Task: estimate the TM result for Lu3Sc3In2O [No. 42] (remark: doubtful: it includes the strain energy of another functional's geometry).
Answer: formation energy referenced to the Fm-3m phases of Sc6In2O and Lu6In2O 3.587 meV per atom